Simulation summary

[r2SCAN meta-GGA] CaCl2-type PtO2: B/G ratio = 2.39, v_l = 5.61 km/s, shear-wave speed c_s = 2.91 km/s, mean sound velocity v_m = 3.26 km/s, Debye temperature T_D = 440 K, minimum lattice thermal conductivity = 1.3 W m⁻¹ K⁻¹
[HSE06 hybrid DFT] ZnB9N (R-3m): calculated bandgap = 1.28 eV
[r2SCAN meta-GGA] Zr2MnIr (P4/mmm): zirconium 4d density of states at the Fermi energy per eV per zirconium atom = 0.71, manganese 3d density of states at the Fermi energy per eV per manganese atom = 0.96, iridium 5d density of states at the Fermi energy per eV per iridium atom = 0.35
[r2SCAN+rVV10] Na3Cr2PaTe6 (C2/m): average Bader volume of Na = 10.0 Å^3, average Bader volume of Cr = 13.6 Å^3, average Bader volume of Pa = 22.3 Å^3, average Bader volume of Te = 43.0 Å^3